Computed values

Sr3MgGe2O8 [P21/c] by r2SCAN meta-GGA → ΔE$_f$ -2.67 eV/atom
Fe$_2$PdCu [#139] by r2SCAN meta-GGA → ΔE$_f$ 0.01 eV/atom
YGeI [#164] by r2SCAN+rVV10 → ΔE$_f$ -1.12 eV/atom
KLiTe [#129] by HSE06 hybrid DFT → ΔE$_f$ -1.21 eV/atom
RbRh$_2$TaO$_6$ [#148] by r2SCAN meta-GGA → ΔE$_f$ -1.81 eV/atom
Rb$_2$Be$_2$O$_3$ [#14] by r2SCAN+rVV10 → ΔE$_f$ -2.27 eV/atom
K$_3$NaS$_3$Cl$_2$ [#31] by r2SCAN+rVV10 → ΔE$_f$ -1.46 eV/atom
HfNb$_3$GaC$_3$ [#156] by r2SCAN meta-GGA → ΔE$_f$ -0.77 eV/atom